With r2SCAN, we obtain for Sc8As4Se3 (001) in C2/m (top layer Sc4AsSe3, then Sc4As3) a workfunction of 3.25 eV. With r2SCAN, we obtain for the (111) surface of Zr3Zn3N in Fd-3m (ending in 3 Zr over ZnN3) a workfunction of 3.34 eV. Calculations on Ta3Sn (100) in Pm-3n (top layer Ta2Sn, then Ta) with r2SCAN yield a workfunction of 4.22 eV. With r2SCAN, we obtain for Y3InN (111) in Pm-3m (top layer N, then Y3In) a workfunction of 4.18 eV. Calculations on CsCl-type IrGa (110) in Pm-3m (top layer IrGa, then IrGa) with r2SCAN yield a workfunction of 5.05 eV. With r2SCAN, we obtain for BaIrAl9 (10-10) in P63/mmc (top layer half a layer of Ba, then Al) a workfunction of 2.53 eV. With r2SCAN+rVV10, we obtain for the (210) surface of BiAsSe in Pnma (ending in BiAsSe over BiAsSe) a workfunction of 3.84 eV. Calculations on Y4AuAl12 (111) in Im-3m (top layer Au, then 3 Al) with r2SCAN yield a workfunction of 4.36 eV. Calculations on the (011) surface of Mo2Ir3B5 in Imm2 (ending in Mo over B, Ir, B, Mo and B) with r2SCAN yield a workfunction of 4.98 eV. With r2SCAN, we obtain for the (111) surface of TmNiBi in F-43m (ending in Tm over Ni) a workfunction of 3.29 eV. Calculations on the (011) surface of CaAu2 in Imma (ending in CaAu over Au) with r2SCAN yield a workfunction of 3.29 eV. With r2SCAN, we obtain for Mg4Ni (310) in I4/m (top layer Mg, then Mg) a workfunction of 3.30 eV. With r2SCAN, we obtain for the (111) surface of Cr3IrN in Pm-3m (ending in N over Cr3Ir) a workfunction of 5.14 eV. Calculations on MgPd2Cu (111) in Fm-3m (top layer half a layer of Pd, then Mg) with r2SCAN yield a workfunction of 3.90 eV. With r2SCAN, we obtain for the (10-10) surface of Ti2P in P-62m (ending in Ti over P, Ti and Ti2P) a workfunction of 3.99 eV. Calculations on epsilon-iron monosilicide (111) in P213 (top layer Fe, then 3 Si) with r2SCAN yield a workfunction of 4.31 eV.